Computed values

[HSE06 hybrid DFT] InGa₅As₆ [P31m], [112̄0] axis strained uniaxially by -3% (remark: without LO-TO splitting): maximum zone-center phonon frequency (no LO-TO splitting) = 279 cm^-1
[DFT (PBEsol)] Fr₂CsScF₆ [I4/m] (remark: doubtful): directionally averaged hole effective mass (harmonic mean) = 3.842 m0
[DFT (PBEsol)] Ba3Zr2PbO9 [P-3m1]: bulk modulus B = 149 GPa
[r2SCAN meta-GGA] Zn₄Si [Cmmm]: mean density of states in a window of roughly ±0.2 eV centred on EF = 0.277 states/eV per atom, ħω_p (directional average) = 8.044 eV, direction-averaged resistivity scaling figure of merit (ρ0λ) = 9.461 10⁻¹⁶ Ω m²
[AM05] In2SbAs [P3m1]: V/N = 31.7 A^3/atom
[r2SCAN meta-GGA] PdPt₂Bi₂ [R3̄m]: softest optical mode frequency at q = 0 (negative if unstable) = 75.43 cm^-1
[optB86b-vdW] ordered Cd₀.₅Hg₀.₅Se [Cm]: E_f = -0.34 eV per atom
[r2SCAN meta-GGA] ZnBiP [I2₁2₁2₁]: theoretical density = 7.107 g/cm^3, average nearest-neighbor distance ⟨dNN⟩ = 2.492 Å, cell length a = 4.589 Å, lattice constant b = 7.168 Å, lattice parameter c = 8.676 Å, ⟨d⟩ from the Bi site to its 4 NNs = 2.772 Å
[MACE-MPA-0 (machine-learned potential)] Y3LuB4 [Cm], +0.8% biaxial strain in the (001) plane: E_strained − E_unstrained = 1.547 meV atom⁻¹, mean in-plane stress σ∥ (positive = tensile) = 1.696 GPa
[DFT (PBEsol)] silver tetraiodomercurate (Ag₂HgI₄) [P4̄2m]: directionally averaged hole effective mass (harmonic mean) = 0.442 m0, G_Hill = 6.14 GPa, aggregate Young's modulus Y (VRH) = 16.32 GPa, elastic modulus C11 = 20.03 GPa, elastic modulus C12 = 12.25 GPa
[HISS] CdPbTe₂ [R3m]: V/N = 40.2 A^3/atom
[DFT (PBEsol)] Be3Zn3SeTe5 [P3m1] (remark: doubtful): static dielectric constant ε0 = 9.7
[HSE03] 2H-silicon carbide [P6₃mc], [11̄00] axis strained uniaxially by +2.4%: theoretical minimum direct band gap = 4.636 eV; vs expt.: unstrained SiC (cubic, F-43m): smallest direct gap = 6.0 eV (300 K)
[HSE06 hybrid DFT] PtPd₂ [P3̄m1]: V/N = 14.9 A^3/atom
[MACE-MPA-0 (machine-learned potential)] YSbO4 [I41/amd] (remark: without LO-TO splitting): maximum zone-center phonon frequency (no LO-TO splitting) = 768 cm^-1
[DFT (PBEsol)] NaAlSnS₄ [I4̄]: G_Hill = 10.30 GPa, aggregate Young's modulus Y (VRH) = 26.58 GPa, elastic modulus C11 = 44.59 GPa, elastic modulus C12 = 11.24 GPa, elastic modulus C13 = 16.85 GPa
[r2SCAN meta-GGA] nickel gallium sulfide (NiGa₂S₄) [I4̄]: net spin moment = 0.29 Bohr magnetons per atom
[DFT-LDA] O1-nickel dioxide [P3̄m1], strained +4.5% in shear between [112̄0] and [0001] (remark: doubtful: it relaxed to a cell whose proportions differ from the given one's by over 8%): softest optical mode frequency at q = 0 (negative if unstable) = 518.0 cm^-1
[HSE06 hybrid DFT] ordered Mo₀.₇₅W₀.₂₅ [Pm3̄n], with the lattice vectors of Ta₃W (remark: doubtful): mean density of states in a window of roughly ±0.2 eV centred on EF = 0.379 states/eV per atom
[r2SCAN+rVV10] InAl₂S₃ [C2/m]: E_f = -0.92 eV per atom
[BLYP+D3] Zn₃In₃As₂PTe₃ [Cm] (remark: doubtful: the gap is so narrow that the bands may be inverted): directionally averaged hole effective mass (harmonic mean) = 0.278 m0
[r2SCAN meta-GGA] Ga₅AlP₂As₄ [R3], [11̄00] axis strained uniaxially by +2.4%: softest optical mode frequency at q = 0 (negative if unstable) = 67.95 cm^-1
[DFT (PBEsol)] CeCuGe [P63/mmc], -0.8% biaxial strain in the (0001) plane (remark: without LO-TO splitting): maximum zone-center phonon frequency (no LO-TO splitting) = 244 cm^-1
[HISS] YGaO3 [R-3c]: theoretical minimum direct band gap = 7.272 eV
[r2SCAN+D3(BJ)-ATM] Ti₂IrRh [Fm3̄m]: V/N = 14.7 A^3/atom
[MACE-MPA-0 (machine-learned potential)] Pd₂AgSb [Fm3̄m]: E_f = -0.31 eV per atom
[r2SCAN meta-GGA] CsKLiP [R3m] (remark: doubtful: the gap is so narrow that the bands may be crossed or inverted): theoretical minimum direct band gap = 0.134 eV
[HISS] Ta₂NbSi₂ [P4/mbm]: softest optical mode frequency at q = 0 (negative if unstable) = 68.63 cm^-1
[r2SCAN meta-GGA] Ir₃Ga₂B [Pmm2]: cell length a = 2.832 Å, lattice constant b = 2.914 Å, lattice parameter c = 9.604 Å, theoretical density = 15.23 g/cm^3, average nearest-neighbor distance ⟨dNN⟩ = 2.394 Å
[DFT-LDA] In₃AlSbPAs₂ [Cm]: V/N = 26.9 A^3/atom
[DFT (PBEsol)] LiCo2P2 [I4/mmm], on the lattice of MgCo2P2: theoretical band-gap energy = 0.00 eV
[DFT (PBEsol)] B₂NP [P3m1], ε_biax = +1% in the (101̄0) plane: softest optical mode frequency at q = 0 (negative if unstable) = 269.6 cm^-1